## monoclinic Nb2Te3 (P21/m), (010) surface plane, 3.6 Å film
optPBE-vdW results
electron affinity χ: 4.69 eV

## monoclinic Gd2ZnO4 (C2/m), Li substituting for Zn, 1 in 4
DFT (PBEsol) results
net μ_spin per cell: 55 Bohr magnetons
largest single-site spin moment (m_max): 6.826 Bohr magnetons

## tetragonal CrRu5Al4 (P4/mmm), (110) surface plane, 8.4 Å film
AM05 results
vacuum work function: 4.61 eV

## monoclinic MgBiS2Br (C2/m), (100) surface plane, 18.9 Å film
PET-OMat-S (machine-learned potential) results
γ_surf: 0.32 J/m^2